Compound	Case	Theory	Remark	Result
aqueous cleavage of the Si-C bond of Si(OH)3-CF3 (a cluster model of a low-k film, as made or after a plasma) by acid hydrolysis with H3O⁺	with 3 extra explicit water molecules and 1 M etchant, via an associative route	PBE0-D3(BJ)/SMD//B3LYP-D4	this method missed its lab check; the change with temperature is unreliable; probably too high, as the hydronium must stay beside the bond	log10 of the Eyring rate per bond in s⁻¹ (80 °C, 1 mol/L of etchant) -11.7; log10 of the Eyring rate per bond in s⁻¹ (160 °C, 1 mol/L of etchant) -9.3
breaking of the Si-O bond in a cluster model of SiGe, Si(GeH3)3-OH, on reaction with F⁻ in the aqueous phase	with 3 extra explicit water molecules and 1 M etchant, via an associative route	LC-ωPBE-D3(BJ)/SMD//B3LYP-D4	this method missed its lab check; the change with temperature is unreliable	log10 of the Eyring rate per bond in s⁻¹ (80 °C, 1 mol/L of etchant) -2.7
Si-Si oxidation in SiH(OH)2-SiH3 (Si cluster model) by aqueous H2O2 + HF	nonconcerted oxidation, 3 additional explicit H₂O, 1 M preformed etchant complex	PBE0-D3(BJ)/SMD//B3LYP-D4	this method missed its lab check; the change with temperature is unreliable	log10 of the Eyring rate per bond in s⁻¹ (80 °C, 1 mol/L of preassociated etchant) 0.4
Si–Si bond cleavage in the silicon cluster model Si(SiH3)F2-SiH3 by HF2⁻ in the presence of NH4⁺ in aqueous solution	3 additional explicit water molecules, 1 M preassociated etchant, associative pathway	PBE0-D3(BJ)/SMD//B3LYP-D4	this method missed its lab check; the change with temperature is unreliable; rough, as its top isn't a saddle; B3LYP-D4 and ωB97M-V disagree, so the saddle may be misplaced	log10 of the Eyring rate per bond in s⁻¹ (80 °C, 1 mol/L of preassociated etchant) 0.4
oxidation of SiH(GeH3)2-GeH3 (cluster model of SiGe) at the Si-Ge bond by CH₃CO₃H in the presence of HF in water	3 extra waters included explicitly, relative to the preassociated etchant at 1 M, single-step oxidation path	r²SCAN-D4/SMD//B3LYP-D4	this method missed its lab check; the change with temperature is unreliable; ωB97M-V's barriers for Ge and SiGe are far above those from measured etch rates	log10 of the Eyring rate per bond in s⁻¹ (80 °C, 1 mol/L of preassociated etchant) -0.3
aqueous cleavage of the Si-Si bond of SiH(OH)-SiH2 in the ring SiH(OH)(SiH2)5 (a cluster model of amorphous silicon) by water	direct reaction in pure water with 3 more waters included explicitly, no intermediate adduct	r²SCAN-D4/SMD//B3LYP-D4	this method missed its lab check; the change with temperature is unreliable	log10 of the Eyring rate per bond in s⁻¹ (80 °C, in pure water) -1.6; log10 of the Eyring rate per bond in s⁻¹ (160 °C, in pure water) -0.6
the aqueous oxidation of the Si-H bond of SiH(SiH3)2-H (a cluster model of silicon) by H2O2	6 further explicit waters, etchant at 1 mol/L, multistep oxidation	ωB97M-V/C-PCM//B3LYP-D4	this method missed its lab check; the change with temperature is unreliable	log10 of the Eyring rate per bond in s⁻¹ (80 °C, 1 mol/L of etchant) -10.9
Ge–Ge bond scission in Ge(OH)3-GeH3 (Ge cluster model) by aqueous OH⁻ in the presence of N(CH3)4⁺	3 additional explicit water molecules, 1 M preassociated etchant, associative pathway	ωB97M-V/C-PCM//B3LYP-D4	this method missed its lab check; the change with temperature is unreliable; ωB97M-V's barriers for Ge and SiGe are far above those from measured etch rates	log10 of the Eyring rate per bond in s⁻¹ (80 °C, 1 mol/L of preassociated etchant) 3.8
aqueous Si(OSiH3)3-NHSiH3 + H3PO4 + H3O⁺ reaction (Si–N cleavage, silicon oxynitride cluster model)	3 additional explicit water molecules, 1 M preassociated etchant, associative pathway	r²SCAN-D4/SMD//B3LYP-D4	this method missed its lab check; the change with temperature is unreliable; ωB97M-V's Si-N barriers are far below those from measured etch rates	log10 of the Eyring rate per bond in s⁻¹ (80 °C, 1 mol/L of preassociated etchant) 4.2; log10 of the Eyring rate per bond in s⁻¹ (160 °C, 1 mol/L of preassociated etchant) 3.8
Si-Si bond-breaking attack of NH2O⁻(aq) on the SiH(SiH3)F-SiH3 cluster model of silicon	with 3 extra explicit water molecules and 1 M etchant, via an associative route	r²SCAN-D4/SMD//B3LYP-D4	this method missed its lab check; the change with temperature is unreliable	log10 of the Eyring rate per bond in s⁻¹ (80 °C, 1 mol/L of etchant) 4.3
the aqueous cleavage of the Si-N bond of Si(SiH3)3-NHSiH3 (a cluster model of silicon-rich nitride) by acid hydrolysis with H3O⁺	3 further explicit waters, etchant at 1 mol/L, associative path	PBE0-D3(BJ)/SMD//B3LYP-D4	this method missed its lab check; the change with temperature is unreliable; rough, as its top isn't a saddle; ωB97M-V's Si-N barriers are far below those from measured etch rates	log10 of the Eyring rate per bond in s⁻¹ (80 °C, 1 mol/L of etchant) 4.7; log10 of the Eyring rate per bond in s⁻¹ (160 °C, 1 mol/L of etchant) 4.8
Si-Ge bond oxidation in an aqueous medium with H2O2 as the oxidizing agent (SiGe represented by a Si(OH)3-Ge(GeH3)3 cluster)	microsolvated by 3 additional H2O, c(etchant) = 1 mol/L, oxidation in multiple steps	ωB97M-V/C-PCM//B3LYP-D4	this method missed its lab check; the change with temperature is unreliable; ωB97M-V's barriers for Ge and SiGe are far above those from measured etch rates	log10 of the Eyring rate per bond in s⁻¹ (80 °C, 1 mol/L of etchant) -1.6
aqueous cleavage of the Si-O bond of Si(OH)3-OB(OH)3⁻ (a cluster model of borosilicate glass) by two HF	3 additional explicit water molecules, 1 M preassociated etchant, associative pathway	ωB97M-V/C-PCM//B3LYP-D4	this method missed its lab check; the change with temperature is unreliable	log10 of the Eyring rate per bond in s⁻¹ (80 °C, 1 mol/L of preassociated etchant) 5.1
the aqueous cleavage of the Si-Ge bond of SiH(GeH3)(OH)-GeH3 (a cluster model of SiGe) by acid hydrolysis with H3O⁺	3 further explicit waters, etchant at 1 mol/L, direct path with no adduct	ωB97M-V/C-PCM//B3LYP-D4	this method missed its lab check; the change with temperature is unreliable; probably too high, as the hydronium must stay beside the bond; ωB97M-V's barriers for Ge and SiGe are far above those from measured etch rates	log10 of the Eyring rate per bond in s⁻¹ (80 °C, 1 mol/L of etchant) -12.9; log10 of the Eyring rate per bond in s⁻¹ (160 °C, 1 mol/L of etchant) -10.1
W–O bond-breaking reaction of WO2(OH)-OWO2OH (WO3 cluster model) in water with NH2OH as the O-nucleophile	pathway with the entering group first bound to the metal, at 1 M etchant with 3 more explicit waters	r²SCAN-D4/SMD//B3LYP-D4	this method missed its lab check; the change with temperature is unreliable; the metal has fewer neighbors than in many solids, so may react far more easily than its film; the metal may hold too few waters; ωB97M-V's barriers on metals are below measured ones; forms with a further bridge, which can be much lower, were left out	log10 of the Eyring rate per bond in s⁻¹ (80 °C, 1 mol/L of etchant) 6.9
the aqueous cleavage of the Si-H bond of SiH2(SiH3)-H (a cluster model of silicon) by acid hydrolysis with H3O⁺	3 further explicit waters, etchant at 1 mol/L, direct path with no adduct	r²SCAN-D4/SMD//B3LYP-D4	this method missed its lab check; the change with temperature is unreliable; probably too high, as the hydronium must stay beside the bond	log10 of the Eyring rate per bond in s⁻¹ (80 °C, 1 mol/L of etchant) -6.3; log10 of the Eyring rate per bond in s⁻¹ (160 °C, 1 mol/L of etchant) -4.4
aqueous etch step in which H3PO4 breaks the Si-O bond of the Sn-silicate cluster SiF3-OSn(OH)3	with 3 extra explicit water molecules and 1 M etchant, via an associative route	PBE0-D3(BJ)/SMD//B3LYP-D4	this method missed its lab check; the change with temperature is unreliable; the metal has fewer neighbors than in many solids, so may react far more easily than its film; the metal may hold too few waters; forms with a further bridge, which can be much lower, were left out	log10 of the Eyring rate per bond in s⁻¹ (80 °C, 1 mol/L of etchant) 6.0; log10 of the Eyring rate per bond in s⁻¹ (160 °C, 1 mol/L of etchant) 7.2
the aqueous cleavage of the Sc-N bond of Sc(OH)F(H2O)-NHSc(OH)2(H2O) (a cluster model of ScN) by HF	3 further explicit waters, etchant at 1 mol/L, a path on which the metal first binds the new group	PBE0-D3(BJ)/SMD//B3LYP-D4	this method missed its lab check; the change with temperature is unreliable; the metal has fewer neighbors than in many solids, so may react far more easily than its film; the metal may hold too few waters; ωB97M-V's barriers on metals are below measured ones; forms with a further bridge, which can be much lower, were left out	log10 of the Eyring rate per bond in s⁻¹ (80 °C, 1 mol/L of etchant) 6.3
the aqueous cleavage of the Si-C bond of SiF3-CH2F (a cluster model of a low-k film, as made or after a plasma) by acid hydrolysis with H3O⁺	3 further explicit waters, etchant at 1 mol/L, associative path	ωB97M-V/C-PCM//B3LYP-D4	this method missed its lab check; the change with temperature is unreliable; probably too high, as the hydronium must stay beside the bond	log10 of the Eyring rate per bond in s⁻¹ (80 °C, 1 mol/L of etchant) -16.6; log10 of the Eyring rate per bond in s⁻¹ (160 °C, 1 mol/L of etchant) -13.2
cleavage of the Si–N bond by aqueous H2PO4⁻ in the Si(CH3)(NH2)2-NHSiH3 cluster model of SiCN	with 3 extra explicit water molecules and 1 M etchant, via an associative route	ωB97M-V/C-PCM//B3LYP-D4	this method missed its lab check; the change with temperature is unreliable; probably overstates the barrier, as another protonated group would leave first; ωB97M-V's Si-N barriers are far below those from measured etch rates	log10 of the Eyring rate per bond in s⁻¹ (80 °C, 1 mol/L of etchant) 5.9; log10 of the Eyring rate per bond in s⁻¹ (160 °C, 1 mol/L of etchant) 5.3
the aqueous cleavage of the Si-O bond of SiF3-OAl(OH)2(H2O) (a cluster model of a silicate of Al) by HF	3 further explicit waters, etchant at 1 mol/L, associative path	LC-ωPBE-D3(BJ)/SMD//B3LYP-D4	this method missed its lab check; the change with temperature is unreliable; the metal has fewer neighbors than in many solids, so may react far more easily than its film; the metal may hold too few waters; forms with a further bridge, which can be much lower, were left out	log10 of the Eyring rate per bond in s⁻¹ (80 °C, 1 mol/L of etchant) 6.4
the aqueous cleavage of the Si-N bond of Si(NH2)3-NH2 (a cluster model of silicon nitride) by H3PO4	1 further explicit water, etchant at 1 mol/L, associative path	DLPNO-CCSD(T)/CBS//B3LYP-D4 plus ωB97M-V/SMD solvation	this method missed its lab check; the change with temperature is unreliable; ωB97M-V's Si-N barriers are far below those from measured etch rates	log10 of the Eyring rate per bond in s⁻¹ (80 °C, 1 mol/L of etchant) 7.1; log10 of the Eyring rate per bond in s⁻¹ (160 °C, 1 mol/L of etchant) 8.6
the aqueous cleavage of the Si-H bond of SiH2(NH2)-H (a cluster model of hydrogen-rich nitride or polysilazane) by F⁻	3 further explicit waters, etchant at 1 mol/L, associative path	DLPNO-CCSD(T)/CBS//B3LYP-D4 plus ωB97M-V/SMD solvation	this method missed its lab check; the change with temperature is unreliable	log10 of the Eyring rate per bond in s⁻¹ (80 °C, 1 mol/L of etchant) 0.3
Si-Si bond cleavage in SiF3-SiH(SiH3)2 (a cluster model of silicon) by HF in aqueous solution	with 3 extra explicit water molecules and 1 M etchant, via an associative route	ωB97M-V/C-PCM//B3LYP-D4	this method missed its lab check; the change with temperature is unreliable; B3LYP-D4 and ωB97M-V disagree, so the saddle may be misplaced; a lower path may exist	log10 of the Eyring rate per bond in s⁻¹ (80 °C, 1 mol/L of etchant) -2.6
aqueous cleavage of the Si-O bond of Si(CH=CH2)(CH3)2-OSiH3 (a cluster model of a silylated oxide or low-k film) by HF2⁻	with 3 extra explicit water molecules and 1 M etchant, via an associative route	ωB97M-V/C-PCM//B3LYP-D4	this method missed its lab check; the change with temperature is unreliable	log10 of the Eyring rate per bond in s⁻¹ (80 °C, 1 mol/L of etchant) -0.9
Ta–N bond cleavage in TaO(OH)2-NHTaO(OH)2 (a cluster model of the oxidized tantalum nitride surface) by F⁻ in aqueous solution	pathway with the entering group first bound to the metal, at 1 M etchant with 3 more explicit waters	PBE0-D3(BJ)/SMD//B3LYP-D4	this method missed its lab check; the change with temperature is unreliable; the metal has fewer neighbors than in many solids, so may react far more easily than its film; the metal may hold too few waters; ωB97M-V's barriers on metals are below measured ones; forms with a further bridge, which can be much lower, were left out	log10 of the Eyring rate per bond in s⁻¹ (80 °C, 1 mol/L of etchant) 7.5
aqueous cleavage of the Si-Ge bond of SiH2-Ge on an edge of a ten-atom cage cut from silicon and capped with H, as on a (100) face, with Si elsewhere (a cluster model of SiGe) by HF2⁻	with 3 extra explicit water molecules and 1 M etchant, via an associative route	LC-ωPBE-D3(BJ)/SMD//B3LYP-D4	this method missed its lab check; the change with temperature is unreliable; rough, as its top isn't a saddle; ωB97M-V's barriers for Ge and SiGe are far above those from measured etch rates	log10 of the Eyring rate per bond in s⁻¹ (80 °C, 1 mol/L of etchant) -3.6
Si-N bond scission by aqueous H3PO4 in SiF3-N(SiH3)2 (a model cluster for Si3N4)	no additional explicit waters, 1 M etchant, associative pathway	DLPNO-CCSD(T)/CBS//B3LYP-D4 plus ωB97M-V/SMD solvation	this method missed its lab check; the change with temperature is unreliable; ωB97M-V's Si-N barriers are far below those from measured etch rates	log10 of the Eyring rate per bond in s⁻¹ (80 °C, 1 mol/L of etchant) 3.3; log10 of the Eyring rate per bond in s⁻¹ (160 °C, 1 mol/L of etchant) 3.4
the aqueous cleavage of the In-O bond of In(OH)2(H2O)-OIn(OH)2(H2O) (a cluster model of In2O3) by water	3 further explicit waters, in pure water, hydrolysis	LC-ωPBE-D3(BJ)/SMD//B3LYP-D4	this method missed its lab check; the change with temperature is unreliable; the metal has fewer neighbors than in many solids, so may react far more easily than its film; the metal may hold too few waters; ωB97M-V's barriers on metals are below measured ones; forms with a further bridge, which can be much lower, were left out	log10 of the Eyring rate per bond in s⁻¹ (80 °C, in pure water) 8.4; log10 of the Eyring rate per bond in s⁻¹ (160 °C, in pure water) 9.1
aqueous cleavage of the Si-O bond of Si(OH)2-O in the ring Si(OH)2O(SiH2O)3 (a cluster model of SiO2) by two HF	3 additional explicit water molecules, 1 M preassociated etchant, associative pathway	PBE0-D3(BJ)/SMD//B3LYP-D4	this method missed its lab check; the change with temperature is unreliable	log10 of the Eyring rate per bond in s⁻¹ (80 °C, 1 mol/L of preassociated etchant) 2.3
wet-etch scission of the Si-Si bond of the boron-doped silicon model cluster Si(OH)3-SiH2BH3⁻ by OH⁻	with 3 extra explicit water molecules and 1 M etchant, via an associative route	PBE0-D3(BJ)/SMD//B3LYP-D4	this method missed its lab check; the change with temperature is unreliable; continuum solvation is poor at so high a charge	log10 of the Eyring rate per bond in s⁻¹ (80 °C, 1 mol/L of etchant) -0.7
Si-Si bond cleavage in Si(SiH3)(OH)2-SiH3 (a cluster model of silicon) by F⁻ in aqueous solution	with 6 extra explicit water molecules and 1 M etchant, via an associative route	r²SCAN-D4/SMD//B3LYP-D4	this method missed its lab check; the change with temperature is unreliable	log10 of the Eyring rate per bond in s⁻¹ (80 °C, 1 mol/L of etchant) 5.8